Calculated properties

Q: What does r2SCAN meta-GGA give for half-Heusler TiPtGe (F-43m)?
A: The mass density is 9.97 g/cc, the ΔE vs. competing phases is -232 meV per atom and the E_coh per atom is 5.72 eV/atom.

Q: What does r2SCAN+rVV10 give for Sc2TeO6 (P321)?
A: The mass density is 4.92 g/cc, the ΔE vs. competing phases is -72 meV per atom and the E_coh per atom is 5.88 eV/atom.